r2SCAN+rVV10 run on H-terminated Si(001)-(2×1) with one monolayer of Ge on top, bare only at the reaction site, reaction B2H6(g) → BH3* + BH3(g) (dissociative adsorption) at the two atoms of one dimer (bare Ge and bare Ge), 2.36 nm² slab cell finished: length of the new B-Ge bond in the product = 2.12 Å